Within DFT (LDA), Ge4Te3Se (No. 160) (remark: doubtful: the gap is so narrow that the bands may be crossed or inverted) is found to have a calculated band gap of 0.13 eV.